Computed values

## aqueous-phase scission of the tin–oxygen bond in Sn(OH)$_{3}$-OSn(OH)$_{3}$ (a molecular model for SnO$_{2}$) by HF, plus 4 explicit H2O, etchant conc. 1 M, route beginning with attachment of the incoming group to the metal
r²SCAN-D4/SMD//B3LYP-D4 results
remark: this method missed its lab check; includes the metal's uptake of water; the metal may hold too few waters; forms with a further bridge, which can be much lower, were left out
G(product complex) − G(separated reactants) at 25 °C: -125.5 kJ/mol

## Si–N bond cleavage in SiF$_{3}$-N(SiH$_{3}$)$_{2}$ (silicon nitride cluster model) via acid hydrolysis with aqueous H$_{3}$O⁺, 4 additional explicit H₂O, etchant at 1 mol L⁻¹, associative reaction path
PBE0-D3(BJ)/SMD//B3LYP-D4 results
remark: this method missed its lab check; probably too high, as the hydronium must stay beside the bond
G(product complex) − G(separated reactants) at 25 °C: -7.3 kJ/mol

## splitting of the silicon model compound SiH(SiH$_{3}$)$_{2}$-SiH$_{3}$ at the Si-Si bond by the OH⁻ anion in water, 6 additional explicit H₂O, etchant at 1 mol L⁻¹, associative reaction path
r²SCAN-D4/SMD//B3LYP-D4 results
remark: this method missed its lab check
G(product complex) − G(separated reactants) at 25 °C: -53.1 kJ/mol

## Sn–O bond cleavage in Sn(OH)$_{3}$-OSn(OH)$_{3}$ (a cluster model of SnO$_{2}$) by HF$_{2}$⁻ in aqueous solution, plus 4 explicit H2O, etchant conc. 1 M, route beginning with attachment of the incoming group to the metal
PBE0-D3(BJ)/SMD//B3LYP-D4 results
remark: this method missed its lab check; includes the metal's uptake of water; the metal may hold too few waters; forms with a further bridge, which can be much lower, were left out
G(product complex) − G(separated reactants) at 25 °C: -119.2 kJ/mol

## Ge-O bond scission by aqueous HF$_{2}$⁻ in GeF$_{3}$-OSi(OH)$_{3}$ (a model cluster for Ge silicate), 3 additional explicit H₂O, etchant at 1 mol L⁻¹, associative reaction path
r²SCAN-D4/SMD//B3LYP-D4 results
remark: this method missed its lab check
G(product complex) − G(separated reactants) at 25 °C: -110.0 kJ/mol

## Si–Ge oxidation by H$_{2}$SO$_{5}$(aq) in SiGe modeled as the SiH(GeH$_{3}$)(OH)-GeH$_{3}$ cluster, stepwise oxidation mechanism, with 3 additional explicit waters, etchant as a preformed complex at 1 M
LC-ωPBE-D3(BJ)/SMD//B3LYP-D4 results
remark: this method missed its lab check
G(product complex) − G(separated reactants) at 25 °C: -448.2 kJ/mol

## aqueous cleavage of the Si-O bond of Si(C(CH$_{3}$)$_{3}$)(OH)$_{2}$-OSiH$_{3}$ (a cluster model of a low-k film or a silane's monolayer) by H$_{3}$PO$_{4}$, 3 additional explicit H₂O, etchant at 1 mol L⁻¹, associative reaction path
ωB97M-V/C-PCM//B3LYP-D4 results
remark: this method missed its lab check
G(product complex) − G(separated reactants) at 25 °C: 23.5 kJ/mol

## hydrolysis of B-N in B(NH$_{2}$)(OH)-NHB(NH$_{2}$)$_{2}$ (boron nitride cluster model) by H2O, H$_{3}$PO$_{4}$-assisted, in aqueous solution, 3 additional explicit H₂O, etchant at 1 mol L⁻¹, associative reaction path
PBE0-D3(BJ)/SMD//B3LYP-D4 results
remark: this method missed its lab check
G(product complex) − G(separated reactants) at 25 °C: -58.8 kJ/mol

## combined attack by H$_{3}$PO$_{4}$(aq) and H$_{3}$O⁺(aq) on the SiON model cluster Si(OSiH$_{3}$)$_{2}$(NH$_{2}$)-NHSiH$_{3}$ with rupture of the Si–N bond, with 3 extra water molecules treated explicitly, 1 mol L⁻¹ preassembled etchant, via an associative pathway
ωB97M-V/SMD//B3LYP-D4 results
remark: this method missed its lab check
G(product complex) − G(separated reactants) at 25 °C: -53.6 kJ/mol

## aqueous cleavage of the Si-B bond of SiH2(OH)-BH3⁻ (a cluster model of boron-doped silicon) by F⁻ with NH4⁺, reactants plus 3 explicit H2O, preformed etchant complex conc. 1 M, direct non-adduct route
ωB97M-V/C-PCM//B3LYP-D4 results
remark: this method missed its lab check
G(product complex) − G(separated reactants) at 25 °C: -68.0 kJ/mol

## the aqueous oxidation of the Si-Si bond of SiF3-SiH2F (a cluster model of silicon) by HO2⁻, 3 further explicit waters, etchant at 1 mol/L, multistep oxidation
ωB97M-V/SMD//B3LYP-D4 results
remark: this method missed its lab check
G(product complex) − G(separated reactants) at 25 °C: -655.1 kJ/mol

## splitting of Si(CH$_{3}$)$_{3}$–OSiH$_{3}$ (a cluster mimicking low-k organosilica) at the Si–O bond by H$_{3}$PO$_{4}$ and H$_{3}$O⁺ acting together in water, reactants plus 3 explicit H2O, preformed etchant complex conc. 1 M, direct non-adduct route
PBE0-D3(BJ)/SMD//B3LYP-D4 results
remark: this method missed its lab check
G(product complex) − G(separated reactants) at 25 °C: 21.5 kJ/mol

## Ta–O bond cleavage in TaO(OH)$_{2}$-OTaO(OH)$_{2}$ (a cluster model of Ta$_{2}$O$_{5}$) by H$_{2}$PO$_{4}$⁻ in aqueous solution, plus 3 explicit H2O, etchant conc. 1 M, route beginning with attachment of the incoming group to the metal
r²SCAN-D4/SMD//B3LYP-D4 results
remark: this method missed its lab check; includes the metal's uptake of water; the metal may hold too few waters; forms with a further bridge, which can be much lower, were left out
G(product complex) − G(separated reactants) at 25 °C: -83.6 kJ/mol

## the aqueous cleavage of the Ga-O bond of GaCl2(H2O)-OGa(OH)2(H2O) (a cluster model of Ga2O3) by HF2⁻, 3 further explicit waters, etchant at 1 mol/L, a path on which the metal first binds the new group
ωB97M-V/C-PCM//B3LYP-D4 results
remark: this method missed its lab check; includes the metal's uptake of water; the metal may hold too few waters; forms with a further bridge, which can be much lower, were left out
G(product complex) − G(separated reactants) at 25 °C: -19.4 kJ/mol

## splitting of the silicon model compound Si(OH)$_{3}$-SiH$_{2}$F at the Si-Si bond by the OH⁻ anion in water, 3 additional explicit H₂O, etchant at 1 mol L⁻¹, associative reaction path
r²SCAN-D4/SMD//B3LYP-D4 results
remark: this method missed its lab check
G(product complex) − G(separated reactants) at 25 °C: -132.6 kJ/mol

## Si-Ge bond breaking by F⁻(aq) in SiGe modeled as a Si(OH)$_{3}$-Ge(SiH$_{3}$)$_{3}$ cluster, 3 additional explicit H₂O, etchant at 1 mol L⁻¹, associative reaction path
PBE0-D3(BJ)/SMD//B3LYP-D4 results
remark: this method missed its lab check
G(product complex) − G(separated reactants) at 25 °C: -41.7 kJ/mol

## neutral hydrolysis in water of the Si–C linkage in SiF$_{3}$–CH$_{2}$NH$_{2}$ (cluster model of a low-k film as made or after plasma exposure), 3 additional explicit water molecules, pure water, associative mechanism
LC-ωPBE-D3(BJ)/SMD//B3LYP-D4 results
remark: this method missed its lab check
G(product complex) − G(separated reactants) at 25 °C: -162.0 kJ/mol

## the aqueous cleavage of the Ga-O bond of Ga(OH)2(H2O)-OSi(OH)3 (a cluster model of a silicate of Ga) by HF, 3 further explicit waters, etchant at 1 mol/L, a path on which the metal first binds the new group
ωB97M-V/C-PCM//B3LYP-D4 results
remark: this method missed its lab check; includes the metal's uptake of water; the metal may hold too few waters; forms with a further bridge, which can be much lower, were left out
G(product complex) − G(separated reactants) at 25 °C: -25.4 kJ/mol

## Si(OH)$_{3}$-GeH$_{3}$ + HF$_{2}$⁻ + NH$_{4}$⁺ reaction (aqueous, Si-Ge cleavage, SiGe cluster model), with 3 extra water molecules treated explicitly, 1 mol L⁻¹ preassembled etchant, via an associative pathway
r²SCAN-D4/SMD//B3LYP-D4 results
remark: this method missed its lab check
G(product complex) − G(separated reactants) at 25 °C: -92.0 kJ/mol

## Si-O bond breaking by F⁻(aq) in SiO$_{2}$ modeled as a SiF$_{3}$-OSiH$_{3}$ cluster, 2 additional explicit H₂O, etchant at 1 mol L⁻¹, associative reaction path
ωB97M-V/SMD//B3LYP-D4 results
remark: this method missed its lab check
G(product complex) − G(separated reactants) at 25 °C: -36.8 kJ/mol

## Si–O bond cleavage in Si(OSiH$_{3}$)F$_{2}$-OSiH$_{3}$ (a cluster model of SiO$_{2}$) by HF$_{2}$⁻ in aqueous solution, 4 additional explicit H₂O, etchant at 1 mol L⁻¹, associative reaction path
ωB97M-V/SMD//B3LYP-D4 results
remark: this method missed its lab check
G(product complex) − G(separated reactants) at 25 °C: -8.4 kJ/mol

## Ti–O bond cleavage in Ti(OH)$_{3}$-OTi(OH)$_{3}$ (a cluster model of TiO$_{2}$) by HF$_{2}$⁻ in aqueous solution, plus 6 explicit H2O, etchant conc. 1 M, route beginning with attachment of the incoming group to the metal
ωB97M-V/SMD//B3LYP-D4 results
remark: this method missed its lab check; includes the metal's uptake of water; the metal may hold too few waters; forms with a further bridge, which can be much lower, were left out
G(product complex) − G(separated reactants) at 25 °C: -26.4 kJ/mol

## the aqueous oxidation of the Si-H bond of SiF3-H by peracetic acid with HF, 3 further explicit waters, etchant at 1 mol/L, its parts already together, multistep oxidation
r²SCAN-D4/SMD//B3LYP-D4 results
remark: this method missed its lab check
G(product complex) − G(separated reactants) at 25 °C: -465.4 kJ/mol

## aqueous cleavage of the Ga-O bond of Ga(OH)2(H2O)-OZn(OH)(H2O)2 (a cluster model of an oxide of In, Ga, Zn or Sn, such as IGZO or ITO) by HF2⁻, plus 3 explicit H2O, etchant conc. 1 M, route beginning with attachment of the incoming group to the metal
r²SCAN-D4/SMD//B3LYP-D4 results
remark: this method missed its lab check; includes the metal's uptake of water; the metal may hold too few waters; forms with a further bridge, which can be much lower, were left out
G(product complex) − G(separated reactants) at 25 °C: -23.9 kJ/mol

## Ge–Ge bond scission by OH⁻ in water for the germanium model cluster Ge(GeH$_{3}$)(OH)$_{2}$–GeH$_{3}$, 2 additional explicit H₂O, etchant at 1 mol L⁻¹, associative reaction path
r²SCAN-D4/SMD//B3LYP-D4 results
remark: this method missed its lab check
G(product complex) − G(separated reactants) at 25 °C: -13.4 kJ/mol

## hydrolysis of the Si–O bond in the SiO$_{2}$ cluster model Si(OSiH$_{3}$)(OH)$_{2}$-OH by H2O in aqueous solution, 3 additional explicit water molecules, pure water, associative mechanism
PBE0-D3(BJ)/SMD//B3LYP-D4 results
remark: this method missed its lab check
G(product complex) − G(separated reactants) at 25 °C: 4.5 kJ/mol

## the aqueous oxidation of the Si-H bond of Si(CH3)3-H (a cluster model of hydrogen-rich SiC or SiCO) by HO2⁻, 3 further explicit waters, etchant at 1 mol/L, multistep oxidation
PBE0-D3(BJ)/SMD//B3LYP-D4 results
remark: this method missed its lab check
G(product complex) − G(separated reactants) at 25 °C: -421.8 kJ/mol

## Si-N bond cleavage in Si(NHSiH$_{3}$)$_{2}$(OH)-NHSiH$_{3}$ (silicon nitride cluster model) by HO$_{2}$⁻ in water, O-O bond of HO$_{2}$⁻ retained, 3 additional explicit H₂O, etchant at 1 mol L⁻¹, associative reaction path
LC-ωPBE-D3(BJ)/SMD//B3LYP-D4 results
remark: this method missed its lab check
G(product complex) − G(separated reactants) at 25 °C: -8.7 kJ/mol

## the aqueous cleavage of the Si-O bond of SiF-O at a corner of the cage Si4O6, whose other corners bear H (a cluster model of SiO2) by water (helped by H3PO4), 3 further explicit waters, etchant at 1 mol/L, associative path
r²SCAN-D4/SMD//B3LYP-D4 results
remark: this method missed its lab check
G(product complex) − G(separated reactants) at 25 °C: -74.2 kJ/mol

## hydrolytic cleavage of the aluminum–arsenic bond of the AlAs model compound AlCl₂(H₂O)-AsH₂ by H₃O⁺ in aqueous acid, with 3 extra water molecules treated explicitly, 1 mol L⁻¹ etchant, via hydrolysis
ωB97M-V/C-PCM//B3LYP-D4 results
remark: this method missed its lab check; includes the metal's uptake of water; the metal may hold too few waters
G(product complex) − G(separated reactants) at 25 °C: -97.9 kJ/mol

## the aqueous cleavage of the Si-Ge bond of SiH2(OH)-GeH3 (a cluster model of SiGe) by OH⁻ with N(CH3)4⁺, 3 further explicit waters, etchant at 1 mol/L, its parts already together, associative path
ωB97M-V/SMD//B3LYP-D4 results
remark: this method missed its lab check
G(product complex) − G(separated reactants) at 25 °C: -101.0 kJ/mol

## aqueous-phase scission of the silicon–oxygen bond in SiF$_{3}$-OSiH$_{3}$ (a molecular model for SiO$_{2}$) by H$_{3}$PO$_{4}$, 3 additional explicit H₂O, etchant at 1 mol L⁻¹, associative reaction path
LC-ωPBE-D3(BJ)/SMD//B3LYP-D4 results
remark: this method missed its lab check
G(product complex) − G(separated reactants) at 25 °C: 23.3 kJ/mol